Computed values

CaZrSi6O15·2H2O (C2/m); r2SCAN; mean Bader effective charge QB of Ca 1.67 e; mean Bader effective charge QB of Zr 2.81 e; mean Bader effective charge QB of H 0.63 e; mean Bader effective charge QB of Si 3.35 e; mean Bader effective charge QB of O -1.59 e
InPdRhTi (I-4m2, #119); r2SCAN; mean Bader effective charge QB of Ti 1.46 e; mean Bader effective charge QB of Rh -0.99 e; mean Bader effective charge QB of Pd -0.84 e; mean Bader effective charge QB of In 0.37 e
AlGa6Ag2 (P-6m2, #187); r2SCAN; mean Bader effective charge QB of Ag -0.13 e; mean Bader effective charge QB of Ga -0.01 e; mean Bader effective charge QB of Al 0.33 e
RhNi3Y2Ge4 (P-4m2, #115); r2SCAN; mean Bader effective charge QB of Y 1.75 e; mean Bader effective charge QB of Ni -0.51 e; mean Bader effective charge QB of Rh -0.80 e; mean Bader effective charge QB of Ge -0.29 e
Ba3In7Ga4 (C2/m); r2SCAN; mean Bader effective charge QB of Ba 1.18 e; mean Bader effective charge QB of In -0.22 e; mean Bader effective charge QB of Ga -0.50 e
Zn16Nb (Cmcm, #63); r2SCAN; mean Bader effective charge QB of Nb 0.83 e; mean Bader effective charge QB of Zn -0.05 e
Ba7As4O (C2/m); r2SCAN+rVV10; mean Bader effective charge QB of Ba 1.29 e; mean Bader effective charge QB of As -1.90 e; mean Bader effective charge QB of O -1.44 e
C4H12O6P2 (P-1, #2); r2SCAN+rVV10; mean Bader effective charge QB of C -0.35 e; mean Bader effective charge QB of H 0.25 e; mean Bader effective charge QB of P 3.66 e; mean Bader effective charge QB of O -1.49 e
Y2Mg2Cu (Ibam); r2SCAN; mean Bader effective charge QB of Y 0.94 e; mean Bader effective charge QB of Mg 0.09 e; mean Bader effective charge QB of Cu -2.06 e
Cu3FeS4 (P-43m); r2SCAN; mean Bader effective charge QB of Cu 0.60 e; mean Bader effective charge QB of Fe 1.00 e; mean Bader effective charge QB of S -0.70 e
Na6Be8O11 (P-1); r2SCAN; mean Bader effective charge QB of Na 0.88 e; mean Bader effective charge QB of Be 1.74 e; mean Bader effective charge QB of O -1.75 e
Zn5Mg2 (Ibam, #72); r2SCAN; mean Bader effective charge QB of Mg 1.55 e; mean Bader effective charge QB of Zn -0.62 e
ordered K1.5Li0.5CrO4 (P-3m1, #164); r2SCAN; mean Bader effective charge QB of K 0.87 e; mean Bader effective charge QB of Li 0.92 e; mean Bader effective charge QB of Cr 2.16 e; mean Bader effective charge QB of O -0.98 e
Nb2TaGe6 (C222, #21); r2SCAN; mean Bader effective charge QB of Ta 1.02 e; mean Bader effective charge QB of Nb 0.97 e; mean Bader effective charge QB of Ge -0.49 e
MnGeO (P1, #1); r2SCAN; mean Bader effective charge QB of Mn 1.31 e; mean Bader effective charge QB of Ge 0.01 e; mean Bader effective charge QB of O -1.32 e
AlBiBaS4 (P2_1/m, #11); r2SCAN+rVV10; mean Bader effective charge QB of Ba 1.53 e; mean Bader effective charge QB of Bi 1.42 e; mean Bader effective charge QB of Al 2.35 e; mean Bader effective charge QB of S -1.33 e